Calculated properties

Q: What does rVV10 give for C13H17Br2N5O2Pt (P-1) (remark: without LO-TO splitting)?
A: The highest zone-center phonon frequency is 3252 cm⁻¹.

Task: estimate the EAM (force field) result for TiCo2PtAl2 (Amm2) (remark: doubtful: it relaxed to a cell whose proportions differ from the given one's by over 8%; without LO-TO splitting).
Answer: highest zone-center phonon frequency 291 cm⁻¹

Task: estimate the PET-MAD-S 1.6 (machine-learned potential) result for TaMoW4 (C2/m) (remark: without LO-TO splitting).
Answer: highest zone-center phonon frequency 229 cm⁻¹

Q: What does PBEsol give for Ta2W2Co (I4/mmm) (remark: not the ground state; without LO-TO splitting)?
A: The highest zone-center phonon frequency is 207 cm⁻¹.

Task: estimate the MACE-MPA-0+D3(BJ) (machine-learned potential) result for XeF2 (xenon difluoride) (I4/mmm) (remark: without LO-TO splitting).
Answer: highest zone-center phonon frequency 450 cm⁻¹

Q: What does LDA give for In2GaPAs2 (I-4m2) (remark: without LO-TO splitting)?
A: The highest zone-center phonon frequency is 322 cm⁻¹.

Q: What does PET-OMat-S (machine-learned potential) give for MnFe2Ge3 (Cmmm) (remark: without LO-TO splitting)?
A: The highest zone-center phonon frequency is 304 cm⁻¹.

Task: estimate the HSE12s result for Mo2CrTiN4 (P-3m1) (remark: without LO-TO splitting).
Answer: highest zone-center phonon frequency 712 cm⁻¹

Task: estimate the PBEsol result for Ta4FeCu3 (P4/mmm) (remark: without LO-TO splitting).
Answer: highest zone-center phonon frequency 215 cm⁻¹

Task: estimate the HSE06 result for WNi4Al (F-43m) (remark: doubtful; without LO-TO splitting).
Answer: highest zone-center phonon frequency 439 cm⁻¹

Task: estimate the PBEsol result for FeNi5 (P-62m) (remark: without LO-TO splitting).
Answer: highest zone-center phonon frequency 309 cm⁻¹

Task: estimate the MACE-MPA-0 (machine-learned potential) result for Ta2Co3Al (Cmmm) (remark: without LO-TO splitting).
Answer: highest zone-center phonon frequency 357 cm⁻¹